r²SCAN gives the complex of off-centre F_Al with one O interstitial in aluminum in Fm-3m, #225 (108-site supercell, 2.67 Å apart, sharing no host neighbours, F beside 3 Al, O beside 3 Al) (remark: not checked against measurements; may include binding to the vacancy beside F; the interaction reaches far, so further shells and periodic images may matter) a binding energy (positive if they attract) of 0.278 eV.

rev-vdW-DF2 on r²SCAN+rVV10 geometries predicts that single Ag atom on freestanding monolayer 1H-WSe2 with a V_W defect (remark: the same calculation in r2SCAN+rVV10 missed its lab check) has a binding energy (at its deepest site, against the free atom, positive if bound) of 2.75 eV, an energy relative to the free atom (at the transition state for passing through) of -2.72 eV, an energy relative to an adatom on the pristine sheet (at its deepest site) of -2.17 eV and an energy relative to an adatom on the pristine sheet (at the transition state for passing through) of -2.14 eV.

PBEsol on rescaled r²SCAN geometries gives the N-O pair (interstitial N and interstitial O) in Cu in Fm-3m (108-site supercell) (remark: not checked against measurements) a binding energy (of the most stable configuration found, positive if they attract) of 0.059 eV.

HSE06+rVV10 on r²SCAN+rVV10 geometries predicts that individual Sc atom on a substrate-free, vacancy-free h-BN single layer (remark: the same calculation in r2SCAN+rVV10 missed its lab check) has a binding energy (at its deepest site, against the free atom, positive if bound) of 0.29 eV and an energy relative to the free atom (at the transition state for passing through) of 5.14 eV.

HSE06+rVV10 on r²SCAN+rVV10 geometries gives one Pt atom on free-standing monolayer graphene with a single C vacancy at 6% biaxial stretching (remark: the same calculation in r2SCAN+rVV10 missed its lab check) a binding energy (at its deepest site, against the free atom, positive if bound) of 8.59 eV, an energy relative to the free atom (at the transition state for passing through) of -7.57 eV, an energy relative to an adatom on the pristine sheet (at its deepest site) of -6.46 eV and an energy relative to an adatom on the pristine sheet (at the transition state for passing through) of -5.44 eV.

RPBE on r²SCAN+rVV10 geometries predicts that one Pd atom on free-standing graphene with a single C vacancy (remark: the same calculation in r2SCAN+rVV10 missed its lab check) has a binding energy (at its deepest site, against the free atom, positive if bound) of 4.48 eV, an energy relative to the free atom (at the transition state for passing through) of -1.09 eV, an energy relative to an adatom on the pristine sheet (at its deepest site) of -3.82 eV and an energy relative to an adatom on the pristine sheet (at the transition state for passing through) of -0.43 eV.

HSE06+rVV10 on r²SCAN+rVV10 geometries gives one Mo atom on a free-standing h-BN monolayer with a four-atom vacancy (one N atom plus its three nearest neighbors removed) (remark: the same calculation in r2SCAN+rVV10 missed its lab check) a binding energy (at its deepest site, against the free atom, positive if bound) of 9.66 eV and an energy relative to an adatom on the pristine sheet (at its deepest site) of -9.43 eV.

HSE06+rVV10 on r²SCAN+rVV10 geometries predicts that Al single atom + V_S(top) + V_S(bottom), nearest pair, in free-standing 1T-SnS2 monolayer (remark: the same calculation in r2SCAN+rVV10 missed its lab check) has a binding energy (at its deepest site, against the free atom, positive if bound) of 3.58 eV, an energy relative to the free atom (at the transition state for passing through) of -1.88 eV, an energy relative to an adatom on the pristine sheet (at its deepest site) of -0.14 eV and an energy relative to an adatom on the pristine sheet (at the transition state for passing through) of 1.55 eV.